DFT results

a-HfO2 terminated by OH at an areal density of 6.7 nm⁻², band of the bend of OH bonded to two Hf (the highest in wavenumber of 5 such; one mode per cell), 1.2 nm² cell / PBEsol (remark: not checked against measurements; one small patch, and a learned potential made the glass; rough, from few k-points) / IR band intensity per simulation cell (sum over both field directions parallel to the surface): 190 km/mol
a-SiO2 with an OH site density of 4.1 sites/nm², reaction O-H* + Ru(cymene)(chd) → O-Ru(chd)(cymene·H)* (Ru(cymene)(chd) = (1,3-cyclohexadiene)(p-cymene)ruthenium) at a full inhibitor layer of acetic acid (bound by AcOH + OH* → C2H3O2* + H2O; 3.4 per nm²), less one molecule per cell,, 1.45 nm² cell / HSE06-D3(BJ)//r2SCAN+rVV10 (remark: not checked against measurements; an unconfirmed saddle; one patch of a glass that a learned potential made; the slab has a lower form) / ETS relative to the separated reactants: 1.34 eV / activation energy from the adsorbed state: 2.33 eV / inhibitor-induced shift in transition-state energy (inhibited minus uninhibited surface, each at its best site): 0.98 eV
*CH3OH + *O → *CH3O + *OH on Ru(0001) / rev-vdW-DF2 (remark: not checked against measurements) / surface reaction energy ΔE, each adsorbate in its own cell: 0.04 eV
amorphous form of InGaZnO4, In atom (bonded to 5 O; to 6 O without the defect; 2.34 Å from the defect) at an O vacancy (charge +2; the missing O was bonded to 2 In and 2 Zn; nearest metals Zn at 2.1 Å, In at 2.3 Å, In at 2.4 Å, Zn at 2.6 Å and Ga at 3.2 Å) / LAK on r2SCAN geometries (remark: such values missed their lab check, which had only other elements; a learned potential made the glass) / ¹¹⁵In quadrupolar coupling constant C_Q: -114 MHz
the reaction cyclo[C(CHCH)CHCHCHCH]* → cyclo[C(CHC)CHCHCHCH]* + H* on Ni(111) / optB88-vdW//rev-vdW-DF2 (remark: the same calculation in rev-vdW-DF2 missed its lab check) / activation energy (Ea) relative to the adsorbed reactant state: 0.61 eV
amorphous In-Ga-Zn oxide (In:Ga:Zn = 2:1:1), O atom (bonded to 2 In and 2 Zn; 3.64 Å from the defect) at interstitial H (charge -1; as a hydroxyl; nearest metals Zn at 2.5 Å, Ga at 2.8 Å, In at 2.8 Å, In at 3.0 Å and In at 3.0 Å) / r2SCAN (remark: such values missed their lab check; a learned potential made the glass; it may ionize in a larger cell; metals trap two of the electrons, and in HSE06 such forms are almost never as stable as charge +1) / ¹⁷O NMR quadrupolar coupling parameter C_Q: -1.75 MHz / electric field gradient asymmetry parameter: 0.60
H-terminated Si(111) (one H per top-layer Si atom), C atom (in C9H24HfN3; bonded to 2 H, N and C; one of 3 alike) of the adsorbed product of the step Si-H* + Hf(NEtMe)4 → Si-Hf(NEtMe)3* + HNEtMe, coverage 0.87 per nm² / r2SCAN ΔSCF on r2SCAN+rVV10 geometries (remark: its lab check passed, but had no case like this; the product may have lower forms) / C 1s binding energy (referenced to the vacuum level of the adsorbate-free surface, calibrated to one measured line): 290.88 eV
NH2⁺ + HfCl3 + 2e⁻ fragmentation channel of gas-phase HfCl3(NH2) under electron impact / B2GP-PLYP-D3(BJ)//ωB97X-D3(BJ) (remark: not checked against measurements) / thermodynamic threshold (T = 0 K): 15.74 eV
NH2/NH-terminated amorphous Si3N4 (4.3 NH2/nm², 4.3 NH/nm²), reaction NH2* + ethanedithiol → C2H5S2* + NH3 (ethanedithiol = 1,2-ethanedithiol), 1.16 nm² cell / HSE06-D3(BJ)//r2SCAN+rVV10 (remark: not checked against measurements; its edge-sharing tetrahedra may be unusually reactive; one patch of a glass that a learned potential made; the slab has a lower form) / ΔE, separated reactants → separated products: -0.37 eV
alpha-Al2O3, substitutional technetium on the aluminum site, charge -2, atom: O with 3 Al at 1.77 to 1.89 Å and 1 Tc at 2.15 Å, 2.1 Å from the defect / r2SCAN / net Bader charge on O in the ground state: -1.61 e / Bader charge difference Δq of O (defective minus pristine crystal): 0.06 e